Computed values

Calculations on the W_Zr defect in ZrRhZnIn (space group No. 216) (1/8 substitution) with HSEsol yield a N(E) within ~0.4 eV of EF of 0.186 states/eV per atom.

With r2SCAN meta-GGA, we obtain for Ti3Co8Al (space group Pmmm) (remark: doubtful: it relaxed to a cell whose proportions differ from the given one's by over 8%) a N(E) within ~0.4 eV of EF of 0.616 states/eV per atom, a spin polarization near the Fermi level of -50.06 % and a largest atomic spin magnetic moment of 1.661 Bohr magnetons.

With vdW-DF3-opt2, we obtain for the Cd_In defect (next to 12 Cu, 1 In and 3 Mg) in MgCu8In3 (space group No. 8) (1/9 substitution) a N(E) within ~0.4 eV of EF of 0.363 states/eV per atom.

Calculations on Sc2SiS (space group No. 63) with SOGGA yield a N(E) within ~0.4 eV of EF of 0.512 states/eV per atom.